First-principles data

[PET-OMAD-S (machine-learned potential)] Sn2GeSi (Pm): volume per atom = 27.5 Å3/atom
[HSE] HfVAu4 (#123), (110) slab, 4.9 Å film (remark: doubtful: it includes the strain energy of another functional's geometry): E_surf = 1.10 J m⁻²